Formula & Symmetry & Case & Theory & Remark & Result \\
\hline
gas-phase reaction RhCl₃ + PH₃ → Rh(PH₂)Cl₂ + HCl & - & - & ωB97M-V//ωB97X-D3(BJ) & this method missed its lab check on activation energies; a ground state's spin is unsure & activation enthalpy at 298 K (from separated reactants, triplet path) -53.6 kJ/mol \\
wurtzite AlN & P63mc & Hf on Al's site next to a vacancy of N, net spin 1 μB at charge -1 and 0 μB at charge -2 & HSE06 hybrid DFT & such values missed their lab check & relaxation energy (charge -1, from the geometry of charge -2) 0.65 eV; Huang Rhys factor (charge -1, from the geometry of charge -2) 11; effective phonon energy (charge -1, along the -1/-2 configuration coordinate) 49 meV; relaxation energy (charge -2, from the geometry of charge -1) 0.64 eV; Huang Rhys factor (charge -2, from the geometry of charge -1) 11; effective phonon energy (charge -2, along the -1/-2 configuration coordinate) 50 meV \\